Computed values

We ran BLYP+D3 on the (100) surface of orthorhombic silver tetrathioarsenate (space group Pmn2$_{1}$, no. 31) (11.6 Å thick layer) and found that its CBM depth below vacuum is 4.0 eV.